[PBEsol+DMFT] Hf4CoAl (I422, #97): largest long-lived d-shell local moment in the paramagnetic state = 0.128 μB, largest unscreened (instantaneous) d-shell local moment = 1.441 μB, m*/m_band = 1.073
[revTPSS] VRuIr2O8 (Immm, #71) (remark: doubtful: it includes the strain energy of another functional's geometry): ΔE_mix vs. Cmmm RuIrO4 and Cmmm VIrO4 = 2.529 meV per atom
[SevenNet-0 (machine-learned potential)] MgO2 (Pa-3): lowest Γ-point phonon frequency excluding acoustic modes (imaginary reported as negative) = 169.8 cm-1
[r2SCAN+D4+SOC] LaGaAl (C2/m, #12): formation energy from the elements = -0.63 eV per atom
[SOGGA] YAlCO (R-3m, #166): formation energy from the elements = -1.65 eV per atom
[HSE06 hybrid DFT] CuZn2Al6 (P-62m, #189): V/N = 15.7 Å³/atom
[PET-OMat-S (machine-learned potential)] In3GaAlP5 (Cm, #8): θD from the mean sound velocity = 343.3 K
[HSE06 hybrid DFT] RbKTl2Br3Cl (Pm, #6): V/N = 38.1 Å³/atom
[HSE06+D3] ClF (P2_1/c, #14): V/N = 21.4 Å³/atom
[HISS] WC-type ZrS (P-6m2, #187): electronic DOS in a window of about ±0.2 eV centered on the Fermi energy = 0.047 states/eV per atom
[PET-OMat-S (machine-learned potential)] Ni2Ag2Zn (I4/mmm, #139): formation energy from the elements = 0.00 eV per atom
[r2SCAN+rVV10] Zr2As (P4/nmm, #129): calculated E_gap = 0.00 eV
[DFT (PBEsol)] NiPt2Zn (P4/mmm, #123): mass per unit volume = 15.98 g/cm^3, mean distance to the closest neighbouring atom = 2.629 Å, unit cell dimension a = 3.882 Å, cell parameter along the c axis = 3.546 Å, mean Pt-site bond distance (CN = 12) = 2.668 Å
[PET-OMAD-S (machine-learned potential)] Pb4GeS3Se2 (I4mm, #107): V/N = 25.7 Å³/atom
[r2SCAN+rVV10] Zn3STe2 (Imm2, #44): V/N = 24.9 Å³/atom
[AK13] SrCaMgS3 (C2/c, #15): harmonic average of the effective mass of holes over crystal directions = 0.803 m_e
[rMS-RPBEl] TaRu5Si4 (P4/mmm, #123): electronic DOS in a window of about ±0.2 eV centered on the Fermi energy = 0.354 states/eV per atom
[DFT (PBEsol)] Pb3Sn3S2Se4 (P-3m1): bulk elastic modulus = 57 GPa
[PET-OMat-S+D3(BJ) (machine-learned potential)] Rb2LiRhF6 (Fm-3m): V/N = 14.1 Å³/atom
[PET-OMat-S (machine-learned potential)] FeGa2Si (P6_3/mmc, #194), (0001)-plane biaxial strain: -3.6%: V/N = 13.2 Å³/atom
[HSE06 hybrid DFT] Ca3LaFe4C4 (I4mm, #107): calculated E_gap = 0.00 eV
[DFT-LDA] Pt3Cd2 (C2/m, #12): V/N = 16.0 Å³/atom
[MACE-MPA-0+D3(BJ) (machine-learned potential)] ordered Sn0.5Ge0.5 (P3m1, #156), (11-20)-plane biaxial strain: +1.5% (remark: without LO-TO splitting): top zone-centre optical mode = 213 cm-1
[r2SCAN meta-GGA] gamma′-Fe3PtN (remark: doubtful; without LO-TO splitting): top zone-centre optical mode = 673 cm-1